Li₂Ti₉N₁₂ in C2/m / PBEsol / K0 157 GPa
Tl₂W₂O₇ in P2₁/c / r²SCAN / K0 58 GPa